Relaxed structures from a DFT study of N on P's site at the In core of the 90° Shockley partial in InP (F-43m)

They can include metastable forms and reference structures, such as a clean host or a free molecule. Learned potentials proposed many of the starting structures, and made any amorphous part.

The defect in the dipole's cell (In288NP287, charge -2), relaxed in r2SCAN:
576
Lattice="20.4103 -20.5032 0.021 22.9027 20.5032 -0.0398 0 0 16.707" pbc="T T T"
P 16.282 -14.103 0.033
In 18.699 -13.249 0.027
P 11.419 -10.677 0.039
P 18.674 -10.684 0.015
In 13.844 -9.806 0.015
In 21.089 -9.833 0.007
P 21.132 -7.27 0.001
In 30.656 -6.498 -0.001
In 16.333 -6.399 0.002
In 8.947 -6.349 0.022
P 8.846 -3.788 0.008
In 3.967 -2.976 0.021
P 39.671 -0.433 -0.001
In 1.13 0.425 0.019
In 8.179 0.421 0.016
P 36.869 2.931 0.024
In 39.276 3.829 0.012
P 17.436 6.45 -0.007
P 24.601 6.418 -0.015
P 31.89 6.354 0.035
In 34.321 7.232 0.024
In 19.827 7.295 -0.015
In 27.027 7.26 -0.008
P 19.835 9.846 -0.004
P 27.056 9.825 -0.004
In 15.039 10.657 0.02
In 22.233 10.702 -0.011
In 29.476 10.685 0.012
P 22.18 13.256 -0.007
P 29.442 13.251 -0.004
In 17.355 14.108 0.015
In 24.584 14.108 -0.011
P 24.46 16.663 -0.019
In 19.592 17.526 0.003
P 37.63 -3.851 0.056
In 33.004 -3.063 0.14
P 3.557 -0.438 0.075
In 37.193 0.344 0.083
In 31.895 3.764 0.089
P 14.988 13.198 0.068
In 14.536 0.597 0.189
P 33.658 -0.703 0.523
In 12.042 0.598 1.442
P 12.746 -3.714 1.926
In 12.668 -6.294 2.035
P 29.982 -0.509 1.995
P 22.945 -0.432 2.044
In 25.399 0.434 1.964
P 11.419 3.038 2.02
P 25.71 2.986 2.045
In 28.179 3.804 2.045
In 6.776 3.885 1.995
In 13.78 3.946 2.044
In 9.076 7.29 2.028
P 17.648 -17.51 2.122
In 20.06 -16.662 2.108
P 19.93 -14.103 2.105
P 27.1 -14.073 2.061
In 15.031 -13.281 2.125
In 22.336 -13.258 2.093
P 15.039 -10.693 2.109
P 22.291 -10.699 2.088
P 29.457 -10.676 2.068
In 24.696 -9.855 2.075
In 31.868 -9.88 2.077
In 10.215 -9.762 2.126
In 17.465 -9.83 2.107
P 17.515 -7.26 2.105
P 24.714 -7.296 2.075
P 31.856 -7.35 2.07
P 10.226 -7.169 2.109
In 19.943 -6.408 2.092
In 27.109 -6.434 2.07
P 27.197 -3.879 2.059
P 5.227 -3.812 2.122
P 20.095 -3.846 2.092
In 22.523 -2.974 2.069
In 29.594 -3.043 2.055
In 7.649 -2.907 2.146
In 15.272 -2.925 2.056
P 15.896 -0.437 2.11
In 4.798 0.429 2.143
In 18.268 0.43 2.095
In 40.872 0.433 2.072
P 4.413 2.974 2.079
P 18.493 2.988 2.069
In 35.586 3.658 2.142
In 20.889 3.86 2.067
P 35.519 6.289 2.101
P 21 6.418 2.074
P 28.248 6.381 2.07
P 13.842 6.479 2.074
In 30.688 7.227 2.129
In 16.244 7.28 2.082
In 23.404 7.283 2.073
P 16.243 9.823 2.1
P 23.434 9.843 2.079
P 30.707 9.817 2.1
In 18.629 10.692 2.084
In 25.846 10.7 2.081
P 18.573 13.24 2.088
P 25.811 13.262 2.082
In 20.962 14.103 2.082
In 28.227 14.131 2.087
P 20.834 16.652 2.074
In 23.22 17.515 2.068
P 22.879 20.063 2.063
In 34.221 -6.436 2.189
In 36.483 -2.874 2.151
P 7.253 -0.366 2.242
P 36.032 -0.394 2.196
P 33.059 2.839 2.209
P 34.151 -3.909 2.271
In 32.396 0.317 2.424
P 12.308 -0.417 3.838
In 28.815 0.421 4.022
P 30.649 -4.064 4.12
In 26.082 -2.99 4.146
In 11.638 -2.882 4.089
P 26.422 -0.443 4.121
In 37.421 0.418 4.088
P 14.915 2.976 4.118
In 10.261 3.942 4.12
In 24.5 3.854 4.134
P 10.265 6.484 4.117
P 21.251 -17.519 4.21
In 23.65 -16.666 4.201
P 16.31 -14.085 4.206
P 23.524 -14.112 4.189
In 25.92 -13.268 4.175
In 18.726 -13.244 4.197
P 11.418 -10.678 4.208
P 18.692 -10.683 4.188
P 25.867 -10.715 4.171
In 28.259 -9.87 4.16
In 13.832 -9.77 4.183
In 21.106 -9.837 4.181
P 21.141 -7.278 4.175
P 28.251 -7.331 4.158
P 13.855 -7.181 4.157
In 30.664 -6.58 4.157
In 16.306 -6.364 4.186
In 23.551 -6.422 4.166
In 9.027 -6.233 4.204
P 23.678 -3.862 4.158
P 37.704 -3.864 4.186
P 16.422 -3.798 4.189
P 9.062 -3.626 4.209
In 3.94 -2.988 4.202
In 18.89 -2.963 4.17
P 3.56 -0.444 4.19
P 19.346 -0.43 4.225
P 39.842 -0.43 4.223
In 1.153 0.432 4.18
In 14.703 0.403 4.186
In 21.778 0.438 4.155
P 29.361 2.941 4.164
P 22.074 2.991 4.152
P 36.93 2.972 4.225
P 7.869 3.114 4.153
In 17.303 3.839 4.154
In 39.333 3.856 4.181
P 31.889 6.324 4.233
P 17.406 6.397 4.168
P 24.613 6.419 4.153
In 34.317 7.228 4.176
In 12.66 7.3 4.161
In 19.8 7.264 4.162
In 27.037 7.276 4.151
P 12.648 9.836 4.161
P 19.822 9.819 4.167
P 27.078 9.849 4.163
In 15.05 10.655 4.189
In 22.219 10.687 4.168
In 29.502 10.732 4.177
P 15.023 13.192 4.222
P 22.17 13.242 4.17
P 29.507 13.316 4.169
In 17.391 14.098 4.182
In 24.572 14.099 4.168
P 24.44 16.653 4.163
In 19.66 17.525 4.179
In 31.883 3.722 4.288
In 32.951 -3.102 4.377
In 8.364 0.598 4.377
P 32.284 -0.616 5.012
In 10.844 0.588 5.648
P 30.215 -0.631 5.893
In 27.117 -6.444 6.248
P 27.205 -3.892 6.237
P 20.093 -3.85 6.248
In 29.609 -3.118 6.194
In 22.517 -2.981 6.242
P 36.246 -0.459 6.183
P 22.92 -0.439 6.248
In 25.323 0.463 6.221
P 11.427 3.036 6.182
P 25.683 3.007 6.234
In 20.874 3.845 6.239
In 13.815 3.864 6.223
In 28.132 3.859 6.215
P 13.838 6.418 6.231
P 20.992 6.407 6.249
In 9.08 7.28 6.221
In 23.4 7.27 6.241
P 17.661 -17.5 6.324
In 20.075 -16.654 6.32
P 19.934 -14.096 6.294
P 27.101 -14.075 6.285
In 22.342 -13.255 6.287
In 15.081 -13.223 6.287
P 15.055 -10.651 6.269
P 22.294 -10.695 6.275
P 29.46 -10.677 6.252
In 24.7 -9.853 6.269
In 31.863 -9.861 6.273
In 10.215 -9.761 6.293
In 17.482 -9.815 6.271
P 17.526 -7.254 6.259
P 24.719 -7.293 6.259
P 31.855 -7.325 6.271
P 10.224 -7.169 6.294
In 34.246 -6.489 6.332
In 19.95 -6.406 6.258
In 12.666 -6.298 6.27
P 5.206 -3.839 6.283
P 12.735 -3.713 6.271
In 36.535 -3.008 6.272
In 7.616 -2.913 6.282
In 15.239 -2.908 6.3
P 7.004 -0.424 6.316
In 4.635 0.424 6.318
In 18.101 0.437 6.299
In 40.974 0.457 6.29
P 4.402 2.982 6.287
P 18.462 2.984 6.254
In 35.683 3.846 6.296
In 6.776 3.879 6.316
P 28.232 6.421 6.25
P 35.564 6.414 6.277
In 16.229 7.262 6.256
In 30.674 7.256 6.288
P 16.24 9.81 6.273
P 23.429 9.83 6.254
P 30.701 9.837 6.271
In 18.632 10.67 6.258
In 25.842 10.684 6.252
P 18.589 13.218 6.261
P 25.801 13.245 6.254
In 20.975 14.095 6.267
In 28.215 14.11 6.251
P 20.857 16.646 6.269
In 23.242 17.521 6.268
P 22.973 20.077 6.281
P 34.204 -3.949 6.409
P 15.638 -0.369 6.417
P 33.254 2.929 6.397
In 33.915 0.436 6.71
P 10.567 -0.441 8.02
In 29.113 0.437 8.102
P 26.616 -0.427 8.22
In 28.283 -9.82 8.336
P 28.308 -7.267 8.338
P 13.889 -7.226 8.336
In 23.548 -6.404 8.34
P 30.792 -3.867 8.323
P 16.474 -3.84 8.344
P 23.689 -3.842 8.329
In 18.918 -2.984 8.342
In 26.098 -2.957 8.307
In 11.268 -2.903 8.266
P 19.337 -0.448 8.34
In 21.742 0.444 8.317
In 37.374 0.394 8.261
P 22.059 2.994 8.331
P 29.395 2.98 8.275
In 10.288 3.888 8.283
In 17.346 3.907 8.348
In 24.482 3.869 8.32
P 10.257 6.438 8.304
P 17.433 6.449 8.347
P 24.595 6.425 8.337
In 12.654 7.252 8.316
In 19.825 7.292 8.342
In 27.02 7.269 8.342
P 12.652 9.791 8.323
P 27.052 9.832 8.348
In 22.234 10.695 8.348
P 29.439 13.255 8.349
P 21.293 -17.509 8.417
In 23.703 -16.658 8.431
P 16.29 -14.087 8.385
P 23.538 -14.103 8.383
In 25.936 -13.257 8.389
In 18.71 -13.239 8.378
P 11.415 -10.661 8.388
P 18.679 -10.676 8.366
P 25.893 -10.695 8.362
In 13.842 -9.799 8.364
In 21.095 -9.827 8.358
P 21.137 -7.265 8.351
In 16.33 -6.395 8.353
In 30.712 -6.43 8.35
In 8.945 -6.348 8.388
P 37.693 -3.914 8.365
P 8.843 -3.788 8.399
In 3.978 -2.979 8.392
P 39.777 -0.445 8.351
In 1.181 0.438 8.437
In 8.185 0.42 8.392
P 36.9 2.941 8.385
P 7.932 2.988 8.428
P 14.963 3.117 8.356
In 31.889 3.772 8.417
In 39.311 3.852 8.365
P 31.887 6.36 8.378
In 34.311 7.254 8.36
P 19.834 9.843 8.353
In 15.043 10.64 8.363
In 29.473 10.689 8.36
P 15.006 13.184 8.407
P 22.186 13.249 8.358
In 17.392 14.046 8.351
In 24.59 14.103 8.352
P 24.472 16.657 8.356
In 19.643 17.5 8.354
P 3.589 -0.438 8.463
In 33.204 -3.08 8.575
In 14.521 0.602 8.553
P 33.946 -0.611 9.191
In 12.026 0.605 9.813
P 35.971 -0.613 10.162
P 12.75 -3.712 10.29
P 29.994 -0.493 10.269
In 25.373 0.447 10.31
P 22.289 -10.688 10.445
P 29.45 -10.682 10.421
In 31.862 -9.905 10.427
In 24.691 -9.831 10.434
P 31.844 -7.372 10.422
P 24.719 -7.275 10.426
In 19.94 -6.407 10.44
In 27.119 -6.422 10.418
In 12.671 -6.293 10.394
P 27.216 -3.865 10.395
P 20.089 -3.846 10.439
In 22.514 -2.971 10.411
In 29.617 -3.038 10.395
In 15.274 -2.926 10.413
P 22.929 -0.428 10.391
P 11.347 3.026 10.411
P 18.492 2.988 10.429
P 25.703 2.995 10.393
In 28.166 3.819 10.394
In 13.723 3.933 10.43
In 20.889 3.861 10.426
P 35.507 6.317 10.44
P 21 6.42 10.433
P 28.243 6.392 10.421
P 13.827 6.464 10.428
In 9.062 7.286 10.383
In 16.233 7.262 10.437
In 23.405 7.284 10.432
P 23.438 9.844 10.44
P 30.705 9.829 10.448
In 18.626 10.675 10.446
In 25.851 10.705 10.44
P 25.822 13.268 10.444
In 20.963 14.091 10.446
In 28.239 14.145 10.445
In 23.22 17.509 10.436
P 22.855 20.057 10.441
P 17.643 -17.506 10.486
In 20.051 -16.65 10.48
P 19.922 -14.094 10.466
P 27.121 -14.149 10.47
In 15.03 -13.272 10.472
In 22.328 -13.246 10.461
P 15.035 -10.688 10.459
In 10.215 -9.758 10.481
In 17.462 -9.828 10.456
P 17.513 -7.259 10.454
P 10.23 -7.168 10.468
In 34.227 -6.544 10.545
P 5.249 -3.792 10.491
In 36.511 -3.123 10.47
In 7.665 -2.853 10.543
P 15.877 -0.435 10.477
In 4.802 0.433 10.53
In 18.254 0.43 10.458
In 40.855 0.443 10.465
P 4.499 2.985 10.509
In 35.549 3.71 10.452
In 30.678 7.244 10.468
P 16.237 9.805 10.45
P 18.573 13.226 10.458
P 20.831 16.644 10.45
P 33.026 2.884 10.563
P 34.164 -4.014 10.697
P 7.272 -0.291 10.652
In 6.926 3.785 10.68
In 32.311 0.405 10.873
P 12.272 -0.405 12.213
In 28.811 0.419 12.331
P 26.421 -0.441 12.448
P 23.519 -14.114 12.544
In 25.917 -13.257 12.524
P 18.675 -10.691 12.54
P 25.853 -10.709 12.524
In 28.248 -9.877 12.513
In 13.834 -9.771 12.54
In 21.088 -9.837 12.532
P 21.133 -7.278 12.524
P 28.238 -7.338 12.509
P 13.86 -7.184 12.513
In 30.654 -6.604 12.514
In 16.31 -6.367 12.54
In 23.539 -6.413 12.512
P 30.623 -4.087 12.463
P 23.669 -3.855 12.498
P 16.429 -3.803 12.542
In 18.896 -2.966 12.524
In 26.073 -2.988 12.477
In 11.645 -2.878 12.452
P 39.561 -0.437 12.471
In 21.783 0.437 12.515
In 37.067 0.409 12.475
P 29.35 2.942 12.503
P 14.905 2.974 12.479
P 22.081 2.99 12.506
P 36.852 2.967 12.529
N 7.931 3.153 12.524
In 17.296 3.836 12.51
In 39.289 3.83 12.522
In 10.03 3.866 12.478
In 24.505 3.854 12.492
P 10.213 6.42 12.466
P 17.402 6.395 12.525
P 24.617 6.419 12.51
In 12.617 7.243 12.513
In 34.312 7.233 12.535
In 19.797 7.263 12.521
In 27.041 7.276 12.513
P 12.624 9.787 12.512
P 19.818 9.82 12.534
P 27.083 9.848 12.521
In 15.033 10.599 12.547
In 22.217 10.684 12.528
In 29.505 10.734 12.534
P 22.167 13.24 12.536
P 29.513 13.318 12.526
In 24.57 14.094 12.528
P 24.434 16.647 12.529
In 19.61 17.523 12.527
P 21.236 -17.525 12.569
In 23.629 -16.673 12.563
P 16.276 -14.108 12.556
In 18.696 -13.255 12.551
P 11.42 -10.677 12.56
In 9.032 -6.236 12.562
P 37.663 -3.881 12.598
P 9.08 -3.628 12.571
In 3.932 -2.99 12.563
P 3.53 -0.455 12.551
P 19.35 -0.433 12.578
In 1.124 0.423 12.554
In 14.678 0.404 12.553
In 31.846 3.785 12.641
P 31.874 6.366 12.577
P 15.014 13.134 12.591
In 17.371 14.069 12.551
In 8.343 0.922 12.712
In 32.918 -3.143 12.764
P 32.196 -0.653 13.279
In 10.827 0.664 14
P 30.157 -0.667 14.21
In 6.908 3.793 14.361
In 29.554 -3.159 14.536
P 11.389 3.107 14.508
P 19.905 -14.11 14.641
P 27.114 -14.147 14.582
In 22.313 -13.262 14.626
In 15.069 -13.234 14.649
P 15.052 -10.661 14.624
P 22.273 -10.702 14.624
P 29.445 -10.69 14.602
In 31.852 -9.889 14.623
In 17.477 -9.821 14.628
In 24.674 -9.847 14.611
P 31.831 -7.359 14.625
P 17.527 -7.259 14.614
P 24.693 -7.293 14.606
P 10.232 -7.179 14.646
In 27.094 -6.461 14.599
In 19.95 -6.409 14.614
In 12.672 -6.302 14.626
P 20.099 -3.852 14.602
P 27.153 -3.909 14.575
P 5.223 -3.822 14.633
P 12.746 -3.717 14.626
In 22.524 -2.982 14.596
In 7.624 -2.859 14.604
P 36.05 -0.451 14.605
P 7.028 -0.355 14.599
P 22.943 -0.442 14.599
In 40.777 0.422 14.588
In 25.355 0.451 14.579
P 4.482 2.979 14.577
P 18.474 2.98 14.6
P 25.69 2.999 14.59
In 20.884 3.844 14.592
In 28.141 3.84 14.581
In 13.793 3.887 14.564
P 13.835 6.433 14.587
P 20.997 6.406 14.603
P 28.238 6.407 14.608
P 35.555 6.397 14.626
In 9.064 7.275 14.564
In 16.229 7.265 14.614
In 23.405 7.27 14.598
P 16.236 9.809 14.64
P 23.435 9.831 14.609
P 30.703 9.839 14.628
In 18.622 10.685 14.62
In 25.849 10.687 14.609
P 18.567 13.236 14.641
P 25.812 13.249 14.609
In 20.953 14.11 14.619
In 28.226 14.123 14.608
P 20.815 16.665 14.62
In 23.205 17.525 14.612
P 22.83 20.073 14.592
P 17.605 -17.519 14.656
In 20.02 -16.671 14.653
In 10.221 -9.771 14.652
In 34.222 -6.529 14.686
In 36.441 -2.987 14.672
In 15.25 -2.914 14.655
In 4.636 0.417 14.658
In 18.111 0.434 14.652
P 33.194 2.971 14.716
In 35.634 3.823 14.66
In 30.673 7.26 14.658
P 34.145 -4.008 14.773
P 15.648 -0.376 14.765
In 33.627 0.455 15.048
P 10.563 -0.427 16.349
In 29.172 0.4 16.494
In 11.268 -2.894 16.605
P 26.647 -0.441 16.581
P 7.937 2.989 16.593
P 29.407 2.955 16.637
In 10.291 3.906 16.644
P 21.272 -17.52 16.719
In 23.683 -16.673 16.691
P 23.524 -14.118 16.707
In 25.92 -13.273 16.667
P 25.869 -10.717 16.685
In 28.258 -9.855 16.69
P 28.257 -7.313 16.69
P 13.893 -7.233 16.691
In 23.543 -6.409 16.7
P 30.655 -3.967 16.667
P 16.482 -3.843 16.701
P 23.686 -3.847 16.688
In 18.927 -2.987 16.699
In 26.097 -2.965 16.672
P 19.355 -0.451 16.689
In 21.763 0.438 16.67
P 22.067 2.989 16.684
P 14.978 3.112 16.673
In 17.357 3.907 16.689
In 24.491 3.86 16.678
P 10.256 6.452 16.651
In 12.655 7.262 16.676
P 12.65 9.799 16.681
